Crystal & Case & Functional & Remark & Result \\
\hline
oxygen vacancy in amorphous In–Ga–O (In:Ga = 1:1) & averaged over 3 O sites, each coordinated by 3 Ga & hybrid DFT (HSE06) & a learned potential made the glass; not checked against measurements; the RPA puts such levels lower in energy; some of its traps are shallow in r2SCAN, and may ionise in a larger cell & trap depth E$_{c}$ − E$_{t}$ (2+/0) -0.47 eV; (+2/0) charge transition level below the conduction band minimum, after any downhill hop in each charge state -0.72 eV; ε(+2/0) below the CBM, with both charge states at the same site -0.07 eV \\
substitutional S at a site 4.0 Å below the Rh(110) surface & - & BEEF-vdW on rescaled rev-vdW-DF2 geometries & the same calculation in rev-vdW-DF2 missed its lab check on pure metals & ΔE for host + H$_{2}$S(g) → host with S replacing one Rh + H$_{2}$(g) + Rh(s) 0.90 eV; segregation energy E$_{seg}$ with respect to the same type of site at a depth of 5.2 Å (negative if this site is favoured) -0.03 eV \\
gas-phase dissociative ionization e⁻ + n-Si4H10 → SiH3SiH2SiH2⁺ + SiH3 + 2 e⁻ & parent molecule: tetrasilane & PBE0-D3(BJ)//ωB97X-D3(BJ) & not checked against measurements & 0 K thermochemical limit for the reaction 9.97 eV \\
free-standing (001) slab of polar orthorhombic (Pca21) ZrO$_{2}$ with 2 cation layers & polarization along c, per 27 Å² cell: 2 H$_{2}$O on each side, 1 H⁺ removed from the positive side and added to the negative side & one-shot HSE06 on r2SCAN+rVV10 orbitals and geometries & not checked against measurements & E$_{surf}$ (mean of both faces, relative to the crystal and free H2O at 0 K) -0.09 J m⁻²; energy measured from the monoclinic (P21/c) bulk and a reservoir of free H$_{2}$O at 0 K -12.4 meV per cation; E(parent bulk) − E(monoclinic P21/c bulk) 62.4 meV per cation \\
O vacancy in the near-interface region of amorphous Al$_{2}$O$_{3}$ on a single MoS$_{2}$ layer & 1.5 Å into the amorphous Al2O3 from interface 1, total charge 0, reaction: the O vacancy + H2 → 2 H on its cations & r2SCAN+rVV10 & one path at one site in one model; an end point may not be fully relaxed; may include a change elsewhere in the stack; not checked against measurements & formation energy of the final state from the neutral site and gas-phase H$_{2}$ -0.77 eV \\
titanium-doped HfO$_{2}$, antipolar orthorhombic phase (Pbca), dopant concentration 6.25% of cation sites & ε$_{xx}$ = ε$_{yy}$ = +1% referred to the polar phase's (111) plane, this phase's own lowest-energy orientation, one SQS realization, Hf$_{30}$Ti$_{2}$O$_{64}$ & DFT (LDA) & not checked against measurements & total energy relative to the ferroelectric orthorhombic (Pca2_1) film -10.8 meV per formula unit \\
H$_{3}$PO$_{4}$-assisted aqueous reaction of H2O with the ring cluster Si(NH$_{2}$)$_{2}$NH(SiH$_{2}$NH) (a model of silicon nitride) that breaks the Si–N bond of Si(NH$_{2}$)$_{2}$-NH & 3 additional explicit waters, etchant concentration 1 mol/L, associative mechanism, alternative to the lowest-energy path located & ωB97M-V/C-PCM//B3LYP-D4 & this method missed its lab check; ωB97M-V's Si-N barriers are far below those from measured etch rates & Δ‡G at 25 °C (greatest increase from the reactants or any preceding local minimum) 21.7 kJ mol⁻¹ \\
aqueous oxidation of the Ge-Ge bond of GeH(GeH3)(SiH3)-GeH3 (a cluster model of SiGe) by peracetic acid & 3 additional explicit water molecules, 1 M etchant, single-step oxidation & ωB97M-V/C-PCM//B3LYP-D4 & this method missed its lab check; probably too high, as this functional overestimates saddles with a long O-O bond & Gibbs energy of the transition state relative to the separated reactants (2 Ge-O bonds form, Ge-Ge breaks and O-O breaks, 25 °C) 166.6 kJ/mol \\
α-cristobalite SiO$_{2}$(101) surface with 4.9 single silanol groups per nm² & intact adsorbed H2O2, adsorbed at a surface density of 0.61 × 10¹⁴ per cm² & r2SCAN on r2SCAN+rVV10 geometries & - & vacuum level with the adsorbate relative to that of the adsorbate-free surface -0.37 eV \\
gas-phase reaction GeF(OH)3 → GeF(OH)2 + OH & - & r2SCAN-D4//PBE0-D3(BJ) & not checked against measurements & bond dissociation enthalpy at 298 K 413.6 kJ mol⁻¹ \\
aqueous oxidation of the Si-Si bond of Si(OSiH3)2(SiH3)-SiH3 (a cluster model of silicon under its native oxide) by HO2⁻ & stepwise oxidation mechanism, 3 additional explicit waters, etchant concentration 1 mol/L & LC-ωPBE-D3(BJ)/SMD//B3LYP-D4 & this method missed its lab check & ΔG$_{RC}$ relative to isolated reactants (T = 25 °C) 23.3 kJ mol⁻¹; G$_{rel}$ of the intermediate (adduct, 25 °C, separated reactants as reference) 0.4 kJ mol⁻¹; Gibbs free energy of TS2 (Si–O bond formation, Si–Si and O–O bond cleavage) relative to the separated reactants at 25 °C 35.1 kJ mol⁻¹; free energy of the product complex with respect to the isolated reactants at 25 °C -546.0 kJ mol⁻¹ \\
rutile TiO2 with 1 Sn for Ti in 8 formula units & (001) film at 0% biaxial strain, space group C2/m & DD-PBE0 on r2SCAN+rVV10 geometries & not checked against measurements & calculated band gap 3.21 eV \\
β-Si$_{3}$N$_{4}$(0001) covered with NH$_{2}$ (6.0 nm⁻²) and NH (6.0 nm⁻²) & band of the skeletal bend at N bonded to two C and Si (mixed with the skeletal bend at Si bonded to C and three N; one mode per cell) at the reacting site after the step N-H* + SiMe2(NMe2)2 → N-SiMe(NMe2)2* + CH4, 1.5 nm² supercell & r2SCAN+rVV10 & such values missed their lab check in r2SCAN+rVV10; the product may have lower forms & vibrational frequency in the harmonic approximation 348 cm⁻¹; harmonic wavenumber ν̃ of the deuterated analogue (D instead of H) 305 cm⁻¹ \\
V (single atom) / free-standing pristine 1L 1T-PtS$_{2}$ & - & RPBE on r2SCAN+rVV10 geometries & the same calculation in r2SCAN+rVV10 missed its lab check & binding energy at the most stable site, relative to the free atom (positive = bound) 4.44 eV; transition-state energy relative to the isolated atom, for passage through the sheet -2.56 eV \\
RuCpEt(CO)2 adsorbed on bare TiN(100) & coverage 0.86 per nm², intact & r2SCAN+rVV10 & - & net QTAIM charge of the adsorbate -1.21 e; Φ(with adsorbate) − Φ(without adsorbate) 0.18 eV \\
pristine monoclinic HfO$_{2}$(001) & surface Hf atom (bonded to 6 O, and to Cl of the adsorbate; 1.1 Å below the adsorbate-free surface's top heavy atom) beside reacted TiCl4 (split into Cl3Ti (on Hf and O) and Cl (on Hf)), adsorbed at a surface density of 0.95 × 10¹⁴ per cm² & PBEsol ΔSCF on r2SCAN+rVV10 geometries & its lab check passed, but had no case like this; the surface is metastable, as it has a lower form; other products may be lower; less sure for a transition metal in a compound & XPS chemical shift of Hf 4f7/2 from the substrate component -0.13 eV \\